Simulation summary

Task: estimate the rev-vdW-DF2 result for SnPb2I6 (#166) (remark: doubtful).
Answer: directional harmonic mean hole mass ⟨1/m_h*⟩⁻¹ 1.054 m_0

Q: What does r2SCAN give for Zr4YO10 (#87)?
A: The atomic volume is 11.4 Å^3/atom.

Task: estimate the HSE06 result for EuI3O9 (#14).
Answer: theoretical E_gap 2.98 eV

Q: What does HSE06 give for thulium oxyselenide (Tm2O2Se) (#164)?
A: The magnetic moment is 0.80 μB per atom.

Task: estimate the TM result for SrMgLiSi2 (P42/mmc).
Answer: theoretical E_gap 0.00 eV

Task: estimate the SCAN+rVV10 result for VHf6Sb2 (#189) (shear strain of +5.4% between the [1-100] and [0001] directions).
Answer: electronic density of states near the Fermi level (within about 0.2 eV) 0.762 states/eV per atom

Task: estimate the SevenNet-0 (machine-learned potential) result for Cu4Se (#114).
Answer: maximum phonon frequency at Γ (simulation cell) 245.1 cm-1

Q: What does HSEsol give for WTeO6 (P-3) (remark: doubtful: it includes the strain energy of another functional's geometry)?
A: The total energy with respect to the R-3-ordered phase is 2.114 meV atom⁻¹.

Task: estimate the vdW-DF result for AlB2N3 (#12) (remark: doubtful).
Answer: directional harmonic mean hole mass ⟨1/m_h*⟩⁻¹ 1.144 m_0

Task: estimate the r2SCAN result for Na2Al2As3 (P21/c) (-2.4% biaxial strain in the (010) plane).
Answer: energy relative to the unstrained structure 7.053 meV atom⁻¹ and mean in-plane stress (negative in compression) -2.116 GPa

Task: estimate the HSE06 result for ZnAl2O4 spinel (Fd-3m) (+1% uniaxial strain along [110]).
Answer: theoretical density 4.582 g/cc, average nearest-neighbour interatomic distance 1.915 Å, smallest first-neighbour distance of oxygen 1.907 Å, d_max from O to its first coordination shell 1.960 Å and mean lateral strain ε_lat -0.279 %
Measurements on unstrained ZnAl2O4 (gahnite, spinel, Fd-3m) find a density of 4.6083 g/cm³ (299 K, X-ray diffraction).

Task: estimate the PBEsol result for GaAgMg2SeO3 (#8).
Answer: formation energy per atom -1.63 eV atom⁻¹

Q: What does RPA@r2SCAN give for BaSrPBr (R3m)?
A: The formation energy per atom is -1.84 eV atom⁻¹.

Q: What does PBEsol+SOC give for Au2Ni5Sb (#139)?
A: The electronic density of states near the Fermi level (within about 0.2 eV) is 0.720 states/eV per atom.

Task: estimate the PET-OMat-S (machine-learned potential) result for CoAgCuCa2O2S2 (#119).
Answer: atomic volume 15.5 Å^3/atom

Q: What does MS-PBEl give for Sn4Ta2Sc (#139)?
A: The electronic density of states near the Fermi level (within about 0.2 eV) is 0.699 states/eV per atom.

Q: What does r2SCAN give for Sc2CrNi9 (P4/mmm)?
A: The electronic density of states near the Fermi level (within about 0.4 eV) is 0.863 states/eV per atom, the spin polarization around the Fermi energy is 51.84 % and the highest spin magnetic moment among all atomic sites is 2.559 μ_B.

Q: What does PBEsol give for K3SbO4 (#218) (under biaxial strain of -4.5% in the (001) plane)?
A: The energy relative to the unstrained structure is 22.29 meV atom⁻¹ and the mean in-plane stress (negative in compression) is -4.018 GPa.

Task: estimate the PBEsol result for La4Ni6Au2SiGe7 (I-42m).
Answer: formation energy per atom -0.74 eV atom⁻¹

Task: estimate the MACE-MPA-0 (machine-learned potential) result for CuPTe3 (#136) (under biaxial strain of -0.75% in the (001) plane).
Answer: atomic volume 29.2 Å^3/atom

Q: What does r2SCAN give for BaTiRuO6 (P-31m)?
A: The electronic density of states near the Fermi level (within about 0.4 eV) is 0.775 states/eV per atom and the total energy with respect to the P312-ordered phase is 94.68 meV atom⁻¹.

Task: estimate the HSE06 result for PbCdTl2S4 (#121) (remark: doubtful: it includes the strain energy of another functional's geometry).
Answer: formation energy per atom -0.33 eV atom⁻¹

Q: What does MACE-MPA-0+D3(BJ) (machine-learned potential) give for Mo3SSe5 (#8)?
A: The G_Hill is 30.73 GPa, the Hill Young's modulus E_H is 78.46 GPa and the Poisson's ratio (Hill) is 0.277.

Task: estimate the HSE06 result for CuSr2O2I (#166).
Answer: theoretical E_gap 4.16 eV